First-principles data

a-Ga-Zn-O (cation ratio Ga:Zn = 1:5), O atom (bonded to 1 Ga and 3 Zn at 1.90 to 2.36 Å), melt-quench model no. 4, without defects
functional: DFT (r2SCAN)
remark: such values missed their lab check; a learned potential made the glass
¹⁷O quadrupole coupling C_Q (eQV_zz/h): -2.73 MHz
η_Q: 0.86

extra Co atom in phosphosilicate glass with one P to eight Si, for q = +2, averaged over cells with only the lowest-energy site of each counted
functional: DFT (r2SCAN)
remark: the glass is a bond-switching model
QTAIM charge of Co: 1.44 e
total magnetic moment: 3 Bohr magnetons